1. step Ir(1,3-CHD)* ⟶ Ir* + 1,3-CHD* on the (100) surface of Ir, chd: 1,3-cyclohexadiene: harmonic transition-state theory on optB88-vdW//rev-vdW-DF2 (remark: the same calculation in rev-vdW-DF2 missed its lab check on barriers; the barrier may be too low, as DFT didn't follow the whole path; the saddle is mainly another motion than the bond's breaking) log10 of the forward rate constant in s⁻¹ (200 °C) 1.7, log10 of the forward rate constant in s⁻¹ (300 °C) 3.5, log10 of the forward rate constant in s⁻¹ (400 °C) 4.8, log10 of the backward rate constant in s⁻¹ (300 °C, per site at unit coverages) 3.5
2. HCOOH(ad) → HCOO(ad) + H(ad) on Cp/Ru(0001) (Cp precoverage 1.3 × 10¹⁴ cm⁻²), periodic surface cell of 1.59 square nanometres: harmonic transition-state theory on optB88-vdW//rev-vdW-DF2 (remark: the same calculation in rev-vdW-DF2 missed its lab check on clean surfaces' barriers) log10 of the forward rate constant in s⁻¹ (200 °C) 12.7, log10 of the forward rate constant in s⁻¹ (300 °C) 12.8, log10 of the forward rate constant in s⁻¹ (400 °C) 12.9, log10 of the backward rate constant in s⁻¹ (300 °C, per site at unit coverages) 1.9
3. surface reaction CH3* + O* ⟶ CH2* + OH* on the Rh(100) slab: harmonic transition-state theory on r2SCAN+rVV10//rev-vdW-DF2 (remark: the same calculation in rev-vdW-DF2 missed its lab check on barriers) log10 of the forward rate constant in s⁻¹ (200 °C, per site at unit coverages) 2.2, log10 of the forward rate constant in s⁻¹ (300 °C, per site at unit coverages) 3.9, log10 of the forward rate constant in s⁻¹ (400 °C, per site at unit coverages) 5.1, log10 of the backward rate constant in s⁻¹ (300 °C, per site at unit coverages) 1.4